{"compound": "NbRh3", "space_group": "Pm-3m", "method": "r2SCAN", "orientation-averaged shear modulus G [GPa]": 158, "Young's modulus (isotropic average) [GPa]": 398, "stiffness matrix element C11 [GPa]": 431, "stiffness matrix element C12 [GPa]": 194, "stiffness matrix element C13 [GPa]": 194, "stiffness matrix element C33 [GPa]": 431}